| Compound | Space group | Theory | Volume [A^3/atom] |
|---|---|---|---|
| Sc₂Ge₂Se₂S₃ | P3m1, No. 156 | r2SCAN+rVV10 | 22 |